{"compound": "pair of neutral N and Br atoms in vacuum", "system": "lowest-energy state found, classical scattering from the repulsive branch, as a function of c.m. collision energy", "method": "scalar-relativistic LDA", "remark": "not checked against measurements", "MTCS at 100 eV [Å²]": 2.49, "MTCS at 300 eV [Å²]": 1.45, "MTCS at 1000 eV [Å²]": 0.666, "MTCS at 3000 eV [Å²]": 0.291}
{"compound": "pair of neutral Sr and Rh atoms in vacuum", "system": "lowest-energy state found, classical scattering from the repulsive branch, as a function of c.m. collision energy", "method": "scalar-relativistic MP2", "remark": "not checked against measurements; less sure, as one determinant describes the pair poorly; far from CCSD(T), as second order isn't enough", "MTCS at 100 eV [Å²]": 4.51, "MTCS at 300 eV [Å²]": 3.01, "MTCS at 1000 eV [Å²]": 1.73, "MTCS at 3000 eV [Å²]": 0.901}
{"compound": "pair of neutral S and In atoms in vacuum", "system": "lowest-energy state found, classical scattering from the repulsive branch, as a function of c.m. collision energy", "method": "scalar-relativistic CCSD(T)", "remark": "not checked against measurements; the basis may hold a barely bound electron too tightly", "MTCS at 3000 eV [Å²]": 0.623}
{"compound": "an isolated pair of neutral F and As atoms", "system": "lowest electronic state found, classical scattering by the repulsive part of the potential, by centre-of-mass energy", "method": "scalar-relativistic MP2", "remark": "not checked against measurements", "MTCS at 100 eV [Å²]": 2.55, "MTCS at 300 eV [Å²]": 1.55, "MTCS at 1000 eV [Å²]": 0.734}
{"compound": "an isolated pair of neutral Ca and Pb atoms", "system": "lowest electronic state found, classical scattering by the repulsive part of the potential, by centre-of-mass energy", "method": "scalar-relativistic r²SCAN", "remark": "not checked against measurements", "MTCS at 100 eV [Å²]": 5.04, "MTCS at 300 eV [Å²]": 3.03, "MTCS at 1000 eV [Å²]": 1.62, "MTCS at 3000 eV [Å²]": 0.840}
{"compound": "pair of neutral Cr and Fe atoms in vacuum", "system": "lowest-energy state found, classical scattering from the repulsive branch, as a function of c.m. collision energy", "method": "scalar-relativistic r²SCAN", "remark": "not checked against measurements", "MTCS at 100 eV [Å²]": 2.83, "MTCS at 300 eV [Å²]": 1.79, "MTCS at 1000 eV [Å²]": 0.995, "MTCS at 3000 eV [Å²]": 0.520}
{"compound": "an isolated pair of neutral Nb and Ir atoms", "system": "lowest electronic state found, classical scattering by the repulsive part of the potential, by centre-of-mass energy", "method": "scalar-relativistic LDA", "remark": "not checked against measurements", "MTCS at 100 eV [Å²]": 4.72, "MTCS at 300 eV [Å²]": 3.25, "MTCS at 1000 eV [Å²]": 1.95, "MTCS at 3000 eV [Å²]": 1.09}
{"compound": "pair of neutral P and In atoms in vacuum", "system": "lowest-energy state found, classical scattering from the repulsive branch, as a function of c.m. collision energy", "method": "scalar-relativistic Hartree-Fock", "remark": "not checked against measurements", "MTCS at 100 eV [Å²]": 3.94, "MTCS at 300 eV [Å²]": 2.39, "MTCS at 1000 eV [Å²]": 1.26, "MTCS at 3000 eV [Å²]": 0.602}
{"compound": "pair of neutral Sc and Cu atoms in vacuum", "system": "lowest-energy state found, classical scattering from the repulsive branch, as a function of c.m. collision energy", "method": "scalar-relativistic ωB97M-V", "remark": "not checked against measurements", "MTCS at 100 eV [Å²]": 3.20, "MTCS at 300 eV [Å²]": 1.91, "MTCS at 1000 eV [Å²]": 1.02, "MTCS at 3000 eV [Å²]": 0.519}
{"compound": "pair of neutral B and Hg atoms in vacuum", "system": "lowest-energy state found, classical scattering from the repulsive branch, as a function of c.m. collision energy", "method": "scalar-relativistic Hartree-Fock", "remark": "not checked against measurements", "MTCS at 100 eV [Å²]": 2.75, "MTCS at 300 eV [Å²]": 1.60, "MTCS at 1000 eV [Å²]": 0.773, "MTCS at 3000 eV [Å²]": 0.349}
{"compound": "an isolated pair of neutral Be and Sb atoms", "system": "lowest electronic state found, classical scattering by the repulsive part of the potential, by centre-of-mass energy", "method": "scalar-relativistic ωB97M-V", "remark": "not checked against measurements", "MTCS at 100 eV [Å²]": 2.53, "MTCS at 300 eV [Å²]": 1.37, "MTCS at 1000 eV [Å²]": 0.604, "MTCS at 3000 eV [Å²]": 0.248}
{"compound": "pair of neutral Ge and I atoms in vacuum", "system": "lowest-energy state found, classical scattering from the repulsive branch, as a function of c.m. collision energy", "method": "scalar-relativistic LDA", "remark": "not checked against measurements", "MTCS at 100 eV [Å²]": 4.80, "MTCS at 300 eV [Å²]": 3.01, "MTCS at 1000 eV [Å²]": 1.68, "MTCS at 3000 eV [Å²]": 0.881}
{"compound": "pair of neutral Ir and Tl atoms in vacuum", "system": "lowest-energy state found, classical scattering from the repulsive branch, as a function of c.m. collision energy", "method": "scalar-relativistic MP2", "remark": "not checked against measurements; less sure, as one determinant describes the pair poorly", "MTCS at 100 eV [Å²]": 5.92, "MTCS at 300 eV [Å²]": 3.97}
{"compound": "pair of neutral H and Ar atoms in vacuum", "system": "lowest-energy state found, classical scattering from the repulsive branch, as a function of c.m. collision energy", "method": "scalar-relativistic CCSD(T)", "remark": "not checked against measurements", "MTCS at 100 eV [Å²]": 0.793, "MTCS at 300 eV [Å²]": 0.326, "MTCS at 1000 eV [Å²]": 0.0903, "MTCS at 3000 eV [Å²]": 0.0234}
{"compound": "pair of neutral Na and Ru atoms in vacuum", "system": "lowest-energy state found, classical scattering from the repulsive branch, as a function of c.m. collision energy", "method": "scalar-relativistic MP2", "remark": "not checked against measurements", "MTCS at 100 eV [Å²]": 3.38, "MTCS at 300 eV [Å²]": 1.96, "MTCS at 1000 eV [Å²]": 0.969, "MTCS at 3000 eV [Å²]": 0.459}
{"compound": "pair of neutral C and Pb atoms in vacuum", "system": "lowest-energy state found, classical scattering from the repulsive branch, as a function of c.m. collision energy", "method": "scalar-relativistic LDA", "remark": "not checked against measurements", "MTCS at 100 eV [Å²]": 2.94, "MTCS at 300 eV [Å²]": 1.75, "MTCS at 1000 eV [Å²]": 0.879, "MTCS at 3000 eV [Å²]": 0.408}